[HSE12s] Hf2Ti3Rh (space group R-3m), neutral Hf-site vacancy (VHf), 24-atom supercell: density of electronic states g(E) within roughly 0.4 eV on either side of the Fermi level = 0.989 states/eV per atom
[LDA] SrCaRuH6 (space group F-43m): transverse elastic wave velocity in the polycrystal = 3.071 km s⁻¹, Debye characteristic temperature from elastic data = 461.4 K
[TASK] BaSi4O9 (space group P-6c2): computed largest spacing between adjacent energy levels near the Fermi level = 6.934 eV, computed energy of the lowest unoccupied state relative to the highest occupied state = 6.934 eV
[MACE-MPA-0 (machine-learned potential)] Hf3FePt12 (space group P4/mmm), Zr incorporated on the Hf sublattice (ZrHf) (site 1 of 2), 1 in every 6 substituted: substitution energy = 0.3 eV
[SOGGA] copper(II) tetracyanidoborate (space group C2/m), nanosheet, 1L nanosheet: max. atomic spin moment ms = 0.666 μ_B
[HSE06] RuRhCoAl (space group P3m1), neutral Al-on-Ru antisite (AlRu), 36-atom supercell: max. atomic spin moment ms = 2.333 μ_B
[HSE06] MgAgZn2Se4 (space group I-42m), Hg incorporated on the Zn sublattice (HgZn), 1 in every 8 substituted: density of electronic states g(E) within roughly 0.4 eV on either side of the Fermi level = 0.460 states/eV per atom
[LDA] nine-layer rhombohedral barium ruthenium trioxide, Y incorporated on the Ba sublattice (YBa) (site 2 of 2), 1 in every 6 substituted: density of electronic states g(E) within roughly 0.4 eV on either side of the Fermi level = 0.575 states/eV per atom
[HSE06] MgPb2SSe2 (space group Imm2), (1 0 0) surface, 8.1 Å thick film: electron affinity (EA) = 3.0 eV
[HSE06] Zr2AgS4 (space group Fd-3m), Se incorporated on the S sublattice (SeS), 1 in every 32 substituted: density of electronic states g(E) within roughly 0.4 eV on either side of the Fermi level = 0.350 states/eV per atom
[r2SCAN] Ta2WMoP4 (space group P-6m2), (11-20) surface, 6.5 Å thick film: average nearest-neighbour interatomic distance = 2.416 Å, distance between the top and bottom atomic planes of the slab = 5.176 Å, minimum distance between any two atoms = 2.366 Å
[HLE17] SrCa2O3 (space group P-3m1): computed minimum direct band gap = 4.652 eV